Simulation summary

ZrTiNi2Si2 (R3m) by SevenNet-0+D3(BJ) (machine-learned potential) => lowest zone-centre optic mode frequency (negative when imaginary) 99.31 1/cm
U2Nb (P6/mmm) by DFT-r2SCAN => lowest zone-centre optic mode frequency (negative when imaginary) 109.9 1/cm
IrGa2O6 (Pnnm) by MACE-MPA-0 (machine-learned potential) => lowest zone-centre optic mode frequency (negative when imaginary) 65.21 1/cm
MgNbOsAl (F-43m) by DFT-PBEsol => lowest zone-centre optic mode frequency (negative when imaginary) 170.8 1/cm, double refraction (n_e − n_o) 0.000
CsBiS2 (R3m) by DFT-HSE06 => lowest zone-centre optic mode frequency (negative when imaginary) 30.40 1/cm
Cu2ZnSiSe2Te2 (C2) by DFT-PBEsol => lowest zone-centre optic mode frequency (negative when imaginary) 55.74 1/cm
WMo2Pt2 (I4mm) by PET-OMat-S (machine-learned potential) => lowest zone-centre optic mode frequency (negative when imaginary) 103.7 1/cm
RbKZnTe (F-43m) by DFT-r2SCAN => lowest zone-centre optic mode frequency (negative when imaginary) 46.18 1/cm
Mg2Al2MnS6 (C2/m) by MACE-MPA-0 (machine-learned potential) => lowest zone-centre optic mode frequency (negative when imaginary) 89.91 1/cm
RbNaBa2P2 (P-4m2) by DFT-PBEsol => lowest zone-centre optic mode frequency (negative when imaginary) 51.45 1/cm
PtCu3Al4 (P4/mmm) by MACE-MPA-0 (machine-learned potential) => lowest zone-centre optic mode frequency (negative when imaginary) 70.30 1/cm
GaAl4N5 (I-4), +2% uniaxial strain along [110] by DFT-PBEsol => lowest zone-centre optic mode frequency (negative when imaginary) 244.2 1/cm, ε_∞ (isotropic average) 4.865, directionally averaged long-wavelength refractive index 2.206